Formula  System  Functional  Remark  m*h,opt [m_e]  ωp (unscreened) [eV]
GaP (F-43m) with Cd on 3.12% of the Ga sites (7.7×10²⁰ cm⁻³)  periodic array of neutral dopants, at the undoped r2SCAN lattice, no spin-orbit coupling  HSE06 on r2SCAN geometries  this method missed its lab check  0.463  1.52